DFT results

[phonons alone in r2SCAN, at 300 K] cubic CaMg (space group #221): electron mean free path λ at 300 K (r2SCAN) = 13.5 nm